Within unimolecular rate theory on CCSD(T)//PBE0-D3(BJ), gaseous SiH2Cl2 (10 Pa in 100 Pa of N2) (remark: the same calculation in ωB97M-V missed its lab check on main-group rates) is found to have a log10 of the total one-step unimolecular decomposition rate in s⁻¹ (100 °C) of -28.1, a log10 of the total one-step unimolecular decomposition rate in s⁻¹ (200 °C) of -19.3, a log10 of the total one-step unimolecular decomposition rate in s⁻¹ (300 °C) of -13.6, a log10 of the total one-step unimolecular decomposition rate in s⁻¹ (400 °C) of -9.7 and a temperature at which the total one-step unimolecular decomposition rate reaches 0.01 s⁻¹ of 770 °C. Within unimolecular rate theory on PBE0-D3(BJ), gaseous SiCl3N(C(CH3)(NCH(CH3)2))(CH(CH3)2) (10 Pa in 100 Pa of N2) (remark: the same calculation in ωB97M-V missed its lab check on main-group rates; faster routes may be missing) is found to have a log10 of the total one-step unimolecular decomposition rate in s⁻¹ (100 °C) of -17.1, a log10 of the total one-step unimolecular decomposition rate in s⁻¹ (200 °C) of -10.7, a log10 of the total one-step unimolecular decomposition rate in s⁻¹ (300 °C) of -6.4, a log10 of the total one-step unimolecular decomposition rate in s⁻¹ (400 °C) of -3.2 and a temperature at which the total one-step unimolecular decomposition rate reaches 0.01 s⁻¹ of 440 °C.